Simulation summary

According to DFT (r2SCAN), Y on Sn's site in rutile SnO2 (P42/mnm) (charge -1) has a displacement of Y from the lattice site of 0.00 Å.